Computed values

When the reaction Ru(tmm)(CO)3 → Ru(tmm)(CO)2* + CO (Ru(tmm)(CO)3 = tricarbonyl(trimethylenemethane)ruthenium) at a full inhibitor layer of benzoic acid (bound by PhCOOH + OH* → C7H5O2* + H2O; 0.7 per nm²) on methylated a-SiO2 slab modeling SiOCH, bearing 2.8 Si-CH3 groups and 1.4 OH groups per nm² (lateral cell area 1.45 nm², under 10 Pa of gas) is calculated with transition-state theory on r2SCAN+rVV10 (remark: not checked against measurements; one patch of a glass that a learned potential made; the slab may have a lower form; with estimated vibrations), the log10[k_des(product) (s⁻¹)] at 250 °C is 11.2 and the log10 of the reaction probability at 250 °C is -16.0.